Calculated properties

We ran PBEsol (partly with r2SCAN force constants) + T-matrix and Boltzmann transport on interstitial W in cubic BAs (F-43m) (neutral, 1e20 defects/cm³, 300 K, relaxation-time approximation) (remark: the same calculation in r2SCAN missed its lab check; from a small supercell, whose images affect the defect strongly; the force constants are rough) and found that its upper cutoff frequency for 50% of the cumulative phonon thermal conductivity is 1.1 THz and its cutoff phonon mean free path for 50% accumulation of κ_lat is 1500 nm.
We ran PBEsol (partly with r2SCAN force constants) + T-matrix and Boltzmann transport on the O vacancy in monoclinic zirconium(IV) oxide (P2_1/c) (fourfold O site, neutral, 1e20 defects/cm³, 300 K, relaxation-time approximation) (remark: the same calculation in r2SCAN missed its lab check; the host's anharmonic force constants fit less well than usual; a lower structure may have been missed; this charge state may not be the stable one) and found that its upper cutoff frequency for 50% of the cumulative phonon thermal conductivity is 2.8 THz and its cutoff phonon mean free path for 50% accumulation of κ_lat is 26 nm.
We ran HSE06 (partly with r2SCAN force constants) + T-matrix and Boltzmann transport on Pd_Mg in MgO (magnesium monoxide) (neutral, 2 unpaired electrons, 1e20 defects/cm³, 300 K, relaxation-time approximation) (remark: the same calculation in r2SCAN missed its lab check; leaves out scattering by the defect's spin or reorientation) and found that its upper cutoff frequency for 50% of the cumulative phonon thermal conductivity is 6.7 THz and its cutoff phonon mean free path for 50% accumulation of κ_lat is 24 nm.
We ran PBEsol (partly with r2SCAN force constants) + T-matrix and Boltzmann transport on Al_C in 4H-carborundum (4H polytype, hexagonal (h) C site, charge +4, 1 unpaired electron, Al relaxed off the site, like an interstitial beside a vacancy, no free-carrier scattering, 1e20 defects/cm³, 300 K, relaxation-time approximation) (remark: the same calculation in r2SCAN missed its lab check on dopants that give free carriers; the defect's scattering is probably a little low; leaves out scattering by the defect's spin or reorientation; rough, as its electronic state depends on the k-points; sensitive to a small gap between the defect's levels) and found that its upper cutoff frequency for 50% of the cumulative phonon thermal conductivity is 2.0 THz and its cutoff phonon mean free path for 50% accumulation of κ_lat is 1300 nm.
When interstitial Na in bixbyite In2O3 (Ia-3) (charge +1, no free-carrier scattering, 1e20 defects/cm³, 300 K, relaxation-time approximation) is calculated with HSE06 (partly with r2SCAN force constants) + T-matrix and Boltzmann transport (remark: the same calculation in r2SCAN missed its lab check on dopants that give free carriers; the defect's scattering is probably a little low), the upper cutoff frequency for 50% of the cumulative phonon thermal conductivity is 1.4 THz and the cutoff phonon mean free path for 50% accumulation of κ_lat is 120 nm.
We ran r2SCAN + T-matrix and Boltzmann transport on Nb_Ge in Ge (germanium) (neutral, 1 unpaired electron, Nb relaxed off the site, like an interstitial beside a vacancy, 1e20 defects/cm³, 300 K, relaxation-time approximation) (remark: this method missed its lab check; leaves out scattering by the defect's spin or reorientation; rough, as its electronic state depends on the k-points) and found that its upper cutoff frequency for 50% of the cumulative phonon thermal conductivity is 0.83 THz and its cutoff phonon mean free path for 50% accumulation of κ_lat is 1400 nm.
When Mg_Zn in ZnTe (zinc telluride) (neutral, 1e20 defects/cm³, 300 K, relaxation-time approximation) is calculated with r2SCAN + T-matrix and Boltzmann transport (remark: this method missed its lab check; the change in the bonds probably reaches beyond the atoms calculated), the upper cutoff frequency for 50% of the cumulative phonon thermal conductivity is 0.98 THz and the cutoff phonon mean free path for 50% accumulation of κ_lat is 380 nm.
When Ge_As in AlAs (aluminium arsenide) (charge +1, 2 unpaired electrons, no free-carrier scattering, 1e20 defects/cm³, 300 K, relaxation-time approximation) is calculated with r2SCAN + T-matrix and Boltzmann transport (remark: this method missed its lab check on dopants that give free carriers; the defect's scattering is probably a little low; leaves out scattering by the defect's spin or reorientation; rough, as its electronic state depends on the k-points; sensitive to a small gap between the defect's levels), the upper cutoff frequency for 50% of the cumulative phonon thermal conductivity is 1.7 THz and the cutoff phonon mean free path for 50% accumulation of κ_lat is 260 nm.
We ran r2SCAN + T-matrix and Boltzmann transport on Pt_Ga in ZnInGaO4 (IGZO) (R3m) (ordered model, neutral, 1 unpaired electron, 1e20 defects/cm³, 300 K, relaxation-time approximation) (remark: this method missed its lab check; leaves out scattering by the defect's spin or reorientation; the real, disordered material conducts heat much less well) and found that its upper cutoff frequency for 50% of the cumulative phonon thermal conductivity is 1.3 THz and its cutoff phonon mean free path for 50% accumulation of κ_lat is 180 nm.
When As_i in AlN (aluminium nitride) (neutral, 1 unpaired electron, 1e20 defects/cm³, 300 K, relaxation-time approximation) is calculated with HSE06 (partly with r2SCAN force constants) + T-matrix and Boltzmann transport (remark: the same calculation in r2SCAN missed its lab check; leaves out scattering by the defect's spin or reorientation), the upper cutoff frequency for 50% of the cumulative phonon thermal conductivity is 4.2 THz and the cutoff phonon mean free path for 50% accumulation of κ_lat is 110 nm.
We ran HSE06 (partly with r2SCAN force constants) + T-matrix and Boltzmann transport on Gd_Ga in monoclinic gallium sesquioxide (octahedral Ga site, neutral, 1e20 defects/cm³, 300 K, relaxation-time approximation) (remark: the same calculation in r2SCAN missed its lab check) and found that its upper cutoff frequency for 50% of the cumulative phonon thermal conductivity is 2.1 THz and its cutoff phonon mean free path for 50% accumulation of κ_lat is 45 nm.
We ran HSE06 (partly with r2SCAN force constants) + T-matrix and Boltzmann transport on Cu_i in m-hafnium(IV) oxide (charge +1, no free-carrier scattering, 1e20 defects/cm³, 300 K, relaxation-time approximation) (remark: the same calculation in r2SCAN missed its lab check on dopants that give free carriers; the defect's scattering is probably a little low; the host's anharmonic force constants fit less well than usual; rough, as an atom is too loosely held to be harmonic) and found that its upper cutoff frequency for 50% of the cumulative phonon thermal conductivity is 2.3 THz and its cutoff phonon mean free path for 50% accumulation of κ_lat is 38 nm.
When Ga_Be in wurtzite beryllium monoxide (P6_3mc) (charge -1, no free-carrier scattering, 1e20 defects/cm³, 300 K, relaxation-time approximation) is calculated with PBEsol (partly with r2SCAN force constants) + T-matrix and Boltzmann transport (remark: the same calculation in r2SCAN missed its lab check on dopants that give free carriers; the defect's scattering is probably a little low), the upper cutoff frequency for 50% of the cumulative phonon thermal conductivity is 9.5 THz and the cutoff phonon mean free path for 50% accumulation of κ_lat is 28 nm.
When N on Se's site in zinc-blende ZnSe (F-43m) (charge -1, no free-carrier scattering, 1e20 defects/cm³, 300 K, relaxation-time approximation) is calculated with HSE06 (partly with r2SCAN force constants) + T-matrix and Boltzmann transport (remark: the same calculation in r2SCAN missed its lab check on dopants that give free carriers; the defect's scattering is probably a little low), the upper cutoff frequency for 50% of the cumulative phonon thermal conductivity is 1.3 THz and the cutoff phonon mean free path for 50% accumulation of κ_lat is 130 nm.
We ran HSE06 (partly with r2SCAN force constants) + T-matrix and Boltzmann transport on I_Si in Si (elemental silicon) (charge +2, 1 unpaired electron, no free-carrier scattering, 1e20 defects/cm³, 300 K, relaxation-time approximation) (remark: the same calculation in r2SCAN missed its lab check on dopants that give free carriers; leaves out scattering by the defect's spin or reorientation; from a small supercell, whose images affect the defect strongly) and found that its upper cutoff frequency for 50% of the cumulative phonon thermal conductivity is 1.4 THz and its cutoff phonon mean free path for 50% accumulation of κ_lat is 760 nm.